When Ir-193 Moessbauer spectrometry of IrNa<sub>6</sub>O<sub>6</sub> [R-3, No. 148] is calculated with r²SCAN, the quadrupole splitting (Ir) is 0.00 mm/s, the field gradient Vzz (Ir) is 0.026 ×10²¹ V/m² and the field gradient's asymmetry (Ir) is 0.00.
We ran HSE06 on a-Ge<sub>0.12</sub>Sb<sub>0.14</sub>Se<sub>0.592</sub>S<sub>0.148</sub> (remark: a learned potential made the glass) and found that its theoretical gap without tail states is 2.302 eV.
We ran r²SCAN on Au-197 Moessbauer spectrometry of Au<sub>2</sub>YbSi<sub>2</sub> [I4/mmm, No. 139] and found that its quadrupole splitting (Au) is -0.92 mm/s, its field gradient Vzz (Au) is -8.68 ×10²¹ V/m² and its field gradient's asymmetry (Au) is 0.00.
We ran r²SCAN on CaMgPt [Pnma] and found that its field gradient Vzz (Pt) is -10.6 ×10²¹ V/m² and its field gradient's asymmetry (Pt) is 0.54.
We ran r2SCAN with spin–orbit coupling on Zr2CoRh [Pmn21] and found that its orbital moments (spins along c, Co) is 0.050 μB.
We ran r²SCAN on CaTi4(PO4)6 [R-3] (at 300 K) and found that its four phonon percent of heat carrying phonons scattering is 15 and its tunnelling percent of conductivity is 38.
When hole transport in antimony(III) sulfide (Sb<sub>2</sub>S<sub>3</sub>) [P2<sub>1</sub>/c, No. 14] is calculated with HSE06 with spin–orbit coupling, the highest power factor over relaxation time (600 K) is 27 ×10¹⁰ W/(m K² s).
When Y8C5 [C2/m] is calculated with r²SCAN, the resistivity times mean free path along worst axis is 247 ×10⁻¹⁶ Ω m².
When Zn<sub>3</sub>Ni<sub>12</sub>Cr [P4/mmm, No. 123] is calculated with r2SCAN with spin–orbit coupling, the orbital moments (spins along c, Cr) is 0.010 μB and the orbital moments (spins along a, Cr) is 0.002 μB.
When tetragonal niobium phosphide (001) on ferroelectric orthorhombic hafnium oxide (100) is calculated with r2SCAN+rVV10, the interface dipole is 0.09 eV.
We ran r²SCAN on hexagonal tantalum disilicide and found that its widest phonon gap is 18 cm-1.
We ran r²SCAN on Ta3PdAu [I4mm] and found that its field gradient Vzz (Au) is -12.2 ×10²¹ V/m² and its field gradient's asymmetry (Au) is 0.00.
We ran r2SCAN with HSE06 band edges on Hf-site Sc in HfAg<sub>3</sub>F<sub>7</sub> [Cm, No. 8] (growth conditions giving the lowest defect formation energy) (remark: further charges may be stable; Its formation energy is below zero at every Fermi level, so either the crystal takes up this defect in bulk, or a competing phase that would limit it isn't listed) and found that its formation energy with Fermi level in mid gap is -0.22 eV.
When the 197Au Mössbauer spectrum of Ca2PdAu [P4/mmm] is calculated with r²SCAN, the quadrupole splitting (Au) is 0.14 mm/s, the field gradient Vzz (Au) is 1.28 ×10²¹ V/m² and the field gradient's asymmetry (Au) is 0.00.
When Sn<sub>2</sub>Sr<sub>5</sub>Sb [I4/mcm, No. 140] is calculated with r²SCAN, the nearest neighbours (Sn–Sn) is 2.98 Å, the nearest neighbours (Sr–Sn) is 3.43 Å and the nearest neighbours (Sr–Sb) is 3.61 Å.
We ran HSE06 with spin–orbit coupling on Ag3VSe3S [R3m] (remark: The electrons are so heavy that they may hop rather than move in bands, which the calculation assumes) and found that its undoped Seebeck coefficient with scattering by density of states (900 K) is 841 μV/K.
We ran r²SCAN on L12 Ir<sub>3</sub>Ta and found that its field gradient Vzz (Ir) is -1.51 ×10²¹ V/m², its field gradient's asymmetry (Ir) is 0.00, its quadrupole coupling size (Ir) is 29.7 MHz and its highest NQR line (Ir) is 14.9 MHz.
We ran r²SCAN on Zn<sub>4</sub>Pt<sub>2</sub>Pd<sub>5</sub> [C2/m, No. 12] and found that its field gradient Vzz (Pt) is -7.85 ×10²¹ V/m² and its field gradient's asymmetry (Pt) is 0.22.
When the Ni interstitial in zinc-blende gallium(III) antimonide is calculated with HSE06 (remark: further charges may be stable), the zero phonon line (electron capture at charge +1) is 0.58 eV, the relaxation energy (electron capture at charge +1) is 0.14 eV, the mean phonon energy (electron capture at charge +1) is 21 meV, the emission peak if radiative (electron capture at charge +1) is 0.44 eV and the emission width at 300 K (electron capture at charge +1) is 0.20 eV.
When a defect pair of Si-site Al and Si-site Al in alpha-quartz silicon(IV) oxide [P3<sub>2</sub>21, No. 154] is calculated with HSE06 (remark: the host may rearrange around Al_Si–Al_Si(+1)), the net spin moment (charge +1) is 1 μB.
We ran r2SCAN with HSE06 band edges on Hf-site vanadium in HfBaN<sub>2</sub> [P4/nmm, No. 129] (growth conditions giving the lowest defect formation energy) and found that its formation energy with Fermi level in mid gap is 0.56 eV.
We ran r²SCAN on GaIr<sub>2</sub>BaSi [P4/nmm, No. 129] and found that its field gradient Vzz (Ba) is -0.22 ×10²¹ V/m², its quadrupole coupling size (Ba) is 1.23 MHz and its highest NQR line (Ba) is 0.617 MHz.
When Os<sub>2</sub>NaF<sub>11</sub> [I4/mcm, No. 140] is calculated with r²SCAN, the field gradient Vzz (Os) is 27.0 ×10²¹ V/m² and the field gradient's asymmetry (Os) is 0.01.
We ran r²SCAN on GaPt<sub>2</sub>Zr<sub>2</sub> [C2/c, No. 15] and found that its field gradient Vzz (Pt) is 24.8 ×10²¹ V/m² and its field gradient's asymmetry (Pt) is 0.21.
We ran GW (G₀W₀@r2SCAN) on sodium octafluoroprotactinate (Na<sub>3</sub>PaF<sub>8</sub>) [I4/mmm, No. 139] and found that its theoretical least direct gap is 8.96 eV, its theoretical band gap with spin-orbit coupling is 8.72 eV and its theoretical least direct gap with spin-orbit coupling is 8.74 eV.
We ran r2SCAN+rVV10 on TiN(001) on Mo-ended Mo2B(001) (CuAl2 structure) and found that its contact angle is 50 degrees.
When the tetragonal calcium peroxide (001)/monoclinic lutetium tantalate (11-1) interface is calculated with r2SCAN+rVV10 with HSE06 band edges (remark: this method missed its lab check), the conduction offset (film less substrate) is -0.35 eV.
We ran r²SCAN on the 193Ir Mössbauer spectrum of Rh2Ir [I4/mmm] and found that its quadrupole splitting (Ir) is 0.20 mm/s, its field gradient Vzz (Ir) is 1.31 ×10²¹ V/m² and its field gradient's asymmetry (Ir) is 0.00.
When Rb (Im-3m) is measured, the bulk modulus is 2.5 GPa (bcc). We ran r²SCAN on body-centered cubic elemental rubidium and found that its bulk modulus is 3 GPa.
When P-3m1 Co2AlSi2(01-11) on R-3m GeSb2Te4(0001) is calculated with r2SCAN+rVV10 with HSE06 band edges (remark: this method failed a lab check: a barrier's change between two metals on one substrate), the electron barrier is 0.06 eV and the hole barrier is 0.07 eV.
When MnAlCl5 [C2/c] is calculated with r2SCAN with spin–orbit coupling, the orbital moments (spins along b, Mn) is 0.005 μB and the orbital moments (spins along [1 0 0.44], Mn) is 0.005 μB.
When hole transport in AlGa<sub>4</sub>Sb<sub>5</sub> [R3m, No. 160] is calculated with HSE06 with spin–orbit coupling, the highest power factor over relaxation time (with a coefficient of at least 100 microvolt per K, 600 K) is 11 ×10¹⁰ W/(m K² s).